First-principles data

We ran optB88-vdW on C12H12S4 in P21/c (at 6 GPa) and found that its electron effective mass m* is 4.48 m_0.
When orthorhombic I3F in Cmc21, orthorhombic is calculated with v2-sregTM (remark: doubtful), the electron effective mass m* is 0.52 m_0.
We ran revTPSS on cubic AlScLa2Se6 in Fm-3m, cubic and found that its electron effective mass m* is 0.44 m_0.
We ran GGA-PBEsol on rhombohedral Bi2ScLiO6 in R3, rhombohedral and found that its electron effective mass m* is 0.56 m_0.
We ran r²SCAN on Pb2OF2 in P42/nmc (on the lattice of Sn2OF2) and found that its electron effective mass m* is 0.46 m_0.
When tetragonal ZrBaN2 in P4/nmm, tetragonal is calculated with r2SCAN+rVV10, the electron effective mass m* is 0.31 m_0.
When rhombohedral lanthanum aluminum oxide (strained +1.5% in shear between [0001] and [11-20]) is calculated with GGA-PBEsol (remark: doubtful: two programs disagree under PBEsol), the electron effective mass m* is 0.71 m_0.
When Ba2SnTe3 in C2/c (+1.5% biaxial strain in the (001) plane) is calculated with GGA-PBEsol, the electron effective mass m* is 0.54 m_0.
When monoclinic C7H8N4Te in P21, monoclinic is calculated with BEEF-vdW (remark: doubtful), the electron effective mass m* is 5.90 m_0.
We ran GGA-PBEsol on tetragonal ZnCu2O4 in I41/a, tetragonal (biaxially strained by +2.4% in the (001) plane, cell otherwise fixed) (remark: doubtful) and found that its electron effective mass m* is 3.87 m_0.
When orthorhombic SnZnAsP in I212121, orthorhombic is calculated with GGA-PBEsol, the electron effective mass m* is 0.03 m_0.
When trigonal SnZrS2Se2 in P3m1, trigonal is calculated with r2SCAN+D3(BJ), the electron effective mass m* is 0.45 m_0.